| Formula | System | Theory | Remark | Size of the largest atomic magnetic moment antiparallel to the main moment, integrated over its PAW sphere [Bohr magnetons] | Largest absolute atomic moment inside the PAW augmentation sphere [Bohr magnetons] |
|---|---|---|---|---|---|
| one Br guest atom on suspended monolayer graphene with a six-vacancy pore (one ring) | atom at the site where it lands | r2SCAN+rVV10 | - | 0.56 | 0.56 |
| one O2 molecule on free-standing graphene with a six-atom hole (one ring) | dissociated and chemisorbed | rev-vdW-DF2 on r2SCAN+rVV10 geometries | one such state, which may not be the lowest | 0.49 | 0.49 |